DFT results

| Compound | Case | Functional | Remark | Transition level above valence band of amorphous La2O3 (+2/+1) [eV] | Transition level above valence band of amorphous La2O3 (+1/0) [eV] |
|---|---|---|---|---|---|
| O vacancy near the amorphous La$_{2}$O$_{3}$/amorphous SiO$_{2}$ interface | 4.4 Å into the amorphous SiO2 from interface 1, at a site bonded to 2 Si | HISS | one site in one model; includes a wider rearrangement of the stack; not converged with the cell's size; an unsure charge correction; the same calculation in HSE06 missed its lab check | 2.57 | 3.15 |